Simulation summary

Crystal & Symmetry & System & Theory & Remark & Result \\
\hline
Fe5BGe2 & I4/mcm & +2% biaxial strain in the (100) plane & r²SCAN & - & electronic density of states near the Fermi level (within about 0.4 eV) 0.627 states/eV per atom; spin polarisation near the Fermi level -47.18 %; highest spin moment of any atom 2.571 μB; total energy per atom referenced to zero strain 6.210 meV/atom; average in-plane normal stress (+ tensile, − compressive) 4.456 GPa \\
Mn-In compound MnIn12 & Im-3 & - & PBEsol & - & electronic density of states near the Fermi level (within about 0.4 eV) 0.516 states/eV per atom; spin polarisation near the Fermi level -18.38 %; highest spin moment of any atom 3.532 μB \\
Pt-Au-Sn compound Pt9AuSn2 & P4/mmm & +3% biaxial strain in the (001) plane & HSE06 & - & electronic density of states near the Fermi level (within about 0.4 eV) 0.643 states/eV per atom; average in-plane normal stress (+ tensile, − compressive) 3.345 GPa \\
Ti3RuCoCu & I4/mmm & I4/mmm order with 100% unlike pairs & PBEsol & - & electronic density of states near the Fermi level (within about 0.4 eV) 0.941 states/eV per atom; spin polarisation near the Fermi level 9.26 %; highest spin moment of any atom 0.582 μB; relative energy E_rel (reference: P4mm ordering) 9.795 meV/atom \\
Cu3IrCd8 & Pm-3m & - & optB86b-vdW & - & electronic density of states near the Fermi level (within about 0.4 eV) 0.404 states/eV per atom \\
Ir2Pd2CoNi3Si4 & Fmm2 & C2 order & r²SCAN & - & electronic density of states near the Fermi level (within about 0.4 eV) 0.490 states/eV per atom; relative energy E_rel (reference: Fmm2 ordering) -0.398 meV/atom \\
Sc-Ir-Al compound Sc5Ir6Al & Immm & - & HSE06 & - & electronic density of states near the Fermi level (within about 0.4 eV) 0.099 states/eV per atom \\
Cu2ZnGeS4 & Ama2 & - & HSE06 & - & electronic density of states near the Fermi level (within about 0.4 eV) 0.130 states/eV per atom \\
Rh-Zn-Pd-Bi compound Rh2ZnPdBi8 & Pmmm & - & r²SCAN & - & electronic density of states near the Fermi level (within about 0.4 eV) 0.387 states/eV per atom; relative energy E_rel (reference: I4/mmm ordering) 4.423 meV/atom \\
Fe-Cr compound Fe7Cr6 & R-3m & +2% biaxial strain in the (0001) plane, other dimensions held & PBEsol & doubtful & electronic density of states near the Fermi level (within about 0.4 eV) 1.370 states/eV per atom; spin polarisation near the Fermi level 0.96 %; highest spin moment of any atom 1.182 μB; total energy per atom referenced to zero strain 14.81 meV/atom; average in-plane normal stress (+ tensile, − compressive) 10.52 GPa \\
Fe12Al3Ga & Imm2 & spins alternating (010) planes & HLE17 & - & electronic density of states near the Fermi level (within about 0.4 eV) 0.982 states/eV per atom; highest spin moment of any atom 2.399 μB \\
HfZr2Mn3 & P-3m1 & spins ferromagnetic & r²SCAN & doubtful: the average over energy may be far from the value at the Fermi level itself, and can even change the other way & electronic density of states near the Fermi level (within about 0.4 eV) 1.332 states/eV per atom \\
hafnium tantalum niobium boride (HfTaNb4B8) & C2/m & +2.25% biaxial strain in the (001) plane & rMS-RPBEl & - & electronic density of states near the Fermi level (within about 0.4 eV) 0.262 states/eV per atom \\
BaSr3Au4Sn4 & C2/m & - & LDA & - & electronic density of states near the Fermi level (within about 0.4 eV) 0.583 states/eV per atom \\
Co-Pt-Cu compound Co2PtCu8 & C2/m & - & optPBE-vdW & - & electronic density of states near the Fermi level (within about 0.4 eV) 0.703 states/eV per atom; spin polarisation near the Fermi level -52.15 %; highest spin moment of any atom 1.545 μB \\
copper iron zirconium sulfide (Cu6Fe2ZrS8) & P-4m2 & - & r²SCAN & not the ground state; doubtful: the average over energy may be far from the value at the Fermi level itself, and can even change the other way & electronic density of states near the Fermi level (within about 0.4 eV) 0.469 states/eV per atom \\
NaLaNiCuAs2 & P-6m2 & - & HSE06 & - & electronic density of states near the Fermi level (within about 0.4 eV) 0.285 states/eV per atom \\
Hf7AlC2N2 & Pmm2 & +3% biaxial strain in the (001) plane, other dimensions held & r²SCAN & - & electronic density of states near the Fermi level (within about 0.4 eV) 0.468 states/eV per atom; total energy per atom referenced to zero strain 38.77 meV/atom; average in-plane normal stress (+ tensile, − compressive) 12.73 GPa \\
cesium rhodium nickel sulfide (Cs2Rh2NiS4) & Fmmm & - & PBEsol & - & electronic density of states near the Fermi level (within about 0.4 eV) 0.637 states/eV per atom; spin polarisation near the Fermi level -5.96 %; highest spin moment of any atom 0.140 μB \\
W3PtS6Se2 & P3m1 & - & LDA & - & electronic density of states near the Fermi level (within about 0.4 eV) 0.371 states/eV per atom \\
C8H7Cl4N2O2 & P21/m & at 3 GPa & r2SCAN+D3(BJ) & - & electronic density of states near the Fermi level (within about 0.4 eV) 0.040 states/eV per atom \\
vanadium sulfide (V2S5) & P2_1/m & +1% uniaxial strain along [010], other dimensions held & rev-vdW-DF2 & - & electronic density of states near the Fermi level (within about 0.4 eV) 0.267 states/eV per atom; total energy per atom referenced to zero strain 0.742 meV/atom; uniaxial stress (+ tensile, − compressive) 1.358 GPa \\
Co3Ni3GeSi5 & Pmm2 & -1.5% biaxial strain in the (001) plane & PBEsol & - & electronic density of states near the Fermi level (within about 0.4 eV) 0.411 states/eV per atom; spin polarisation near the Fermi level -17.70 %; highest spin moment of any atom 0.462 μB; total energy per atom referenced to zero strain 6.120 meV/atom; average in-plane normal stress (+ tensile, − compressive) -5.816 GPa \\
PuGe2 & C2/c & +1.5% uniaxial strain along [001] & HSE06 & - & electronic density of states near the Fermi level (within about 0.4 eV) 0.345 states/eV per atom; highest spin moment of any atom 4.920 μB \\